crystal  symmetry  case  theory  remark  result  lab value
TiIrCuAl  F4̄3m  -  DFT-r2SCAN  -  ΔEf -0.72 eV per atom  -
La₂Pd₃AlSi₄  P4̄m2  -  r2SCAN-L  -  N(E) within ~0.4 eV of EF 0.344 states/eV per atom  -
KH₂MnPO₅(100)  Pmn2₁  11.3-Å-thick slab  PBEsol+DMFT  not the ground state  largest local d moment surviving at long times in the paramagnet 4.863 μ_B; largest instantaneous d-shell moment m_inst 4.876 μ_B  -
Hg2Zn3S4Se  I-4m2  -  vdW-DF3-opt1  -  hole eff. mass (directional harmonic avg.) 0.141 m0  -
Sn₇GeS₂Se₄Te₂  I4mm  -  PET-OMat-S (machine-learned potential)  doubtful: the cell and its end members may not have kept one structure  mixing enthalpy with respect to P4mm Sn₄SSe₂Te and P4mm Ge₄SSe₂Te 8.331 meV/atom  -
KTlCdSnTe4  I222  (010) surface, 12.6 Å film  DFT-HSE06  -  computed band gap 2.04 eV  -
SnGe₃O₈  P2/m  V_{O}⁰ (site 3 of 4), 48-atom host supercell  revPBE0  -  computed maximum gap around the Fermi energy 2.793 eV; computed E_LUMO − E_HOMO 2.793 eV  -
YCuMo₂O₈  P1̄  -  PET-OMat-S (machine-learned potential)  -  K0 85 GPa  -
Cd3SnAt8  Pm  -  DFT-HSE06  doubtful: it includes the strain energy of another functional's geometry  mixing enthalpy with respect to R3̄m CdAt₂ and R3̄m SnAt₂ 6.578 meV/atom  -
Nb₃B₄  Immm  -  PET-OMAD-S (machine-learned potential)  -  ΔEf -0.84 eV per atom  -
RuNi₇  Fm3̄m  -  PBEsol+DMFT  -  largest local d moment surviving at long times in the paramagnet 0.435 μ_B; largest instantaneous d-shell moment m_inst 1.590 μ_B  -
Nb₂CuC MAX phase  -  V_{C}⁰, 32-atom supercell, referenced to the pure elements  DFT-HSE06  doubtful: it includes the strain energy of another functional's geometry  formation enthalpy 2.73 eV  -
Fe₃As(111)  Pm3̄m  4.1-Å-thick slab  DFT-HSE06  -  N(E) within ~0.2 eV of EF 0.257 states/eV per atom; largest local magnetic moment (spin contribution) 3.171 μ_B  -
PdGeTe  P213  neutral Pd vacancy, 24-atom cell  rev-vdW-DF2  -  N(E) within ~0.4 eV of EF 0.352 states/eV per atom  -
Mo2S3Te  -  W substituting for Mo (next to 4 S and 2 Te) in a sheet, 1 in 12  DFT-r2SCAN  doubtful  E_vac − E_VBM 6.14 eV  -
In₃AlP₂Sb₂  Cmm2  -  DD-r2SCANH  -  computed maximum gap around the Fermi energy 0.824 eV; computed E_LUMO − E_HOMO 0.824 eV  -
Mn₃FeB₂C₂  Pm  -  DFT-r2SCAN  -  longitudinal wave speed cL in a polycrystal 7.246 km s⁻¹; aggregate shear-wave velocity VS 4.353 km s⁻¹; Debye temperature ΘD from the average sound velocity 699.5 K  -
Nb3Rh7  C2/m  (100) surface, 20.6 Å film  DFT-PBEsol  -  surface energy 2.64 J/m^2  -
YSeF(112̄0)  P6₃/mmc  5.9-Å-thick slab  DFT-HSE06  -  mean nearest-neighbour distance 2.341 angstrom; height difference between the highest and lowest nuclei in the film 5.973 angstrom; min. internuclear distance 1.990 angstrom  -
A15 V₃Pt  -  Cu_{Pt}, site fraction 1/8  HSE12s  -  N(E) within ~0.4 eV of EF 0.759 states/eV per atom  -
famatinite-type Cu₃AsSe₄  -  vanadium dopant on a copper site (site 2 of 2), with 6.67% vanadium  DFT-HSE06  doubtful: the run may have ended in a false, metastable or unconverged electronic or spin state  N(E) within ~0.4 eV of EF 0.203 states/eV per atom  -
VCrRuGa(110)  F4̄3m  6.3-Å-thick slab  SCAN+rVV10  doubtful  computed band gap 0.00 eV  -
TiMoPd6  Pmm2  neutral Mo-on-Ti antisite, 32-atom cell  DFT-r2SCAN  -  average displacement of first-nearest-neighbor atoms away from the defect site -0.007 angstrom; maximum atomic displacement in the host lattice 0.017 angstrom  -
MgCuSnS₄  Imma  Bi_{Mg}, site fraction 1/4  WC  -  N(E) within ~0.4 eV of EF 0.505 states/eV per atom  -
Sn₃As₂S₆(101̄1)  P3̄  13.2-Å-thick slab  HISS  -  computed band gap 1.94 eV  -
RuIr₄Co₃(110)  P4/mmm  9.3-Å-thick slab  DFT-r2SCAN  doubtful  magnetic moment 0.97 Bohr magnetons per atom  -
TiTa₂W₂Mo₄(100)  C2/m  12.8-Å-thick slab  DFT-HSE06  doubtful: it includes the strain energy of another functional's geometry  surface energy 3.40 J/m^2  -
YAuCuIn  F-43m  -  DFT-r2SCAN  -  N(E) within ~0.2 eV of EF 0.358 states/eV per atom; average electron speed at the Fermi level 7.516 10⁵ m/s  -
Hf₈SbAs₃  Amm2  -  DFT-r2SCAN  -  mean atomic volume 19.7 A^3/atom  -
thortveitite-type Sc₂Ge₂O₇  C2/m  P_{Ge}, site fraction 1/6  DFT-PBEsol  -  net spin magnetisation per cell 0.968 μ_B; largest local magnetic moment (spin contribution) 0.172 μ_B  -
Ni₂B  Fm3̄m  -  DFT (LDA)  doubtful: it includes the strain energy of another functional's geometry  ΔEf -0.29 eV per atom  Ni2B (tetragonal, I4/mcm): formation enthalpy = -63.8 kJ/mol, or -0.22 eV/atom (298 K)
Zn₂AlNO₂  Cmc2₁  Pb_{Al}, site fraction 1/6  DFT (LDA)  doubtful: it includes the strain energy of another functional's geometry  substitution energy E_sub 6.60 eV  -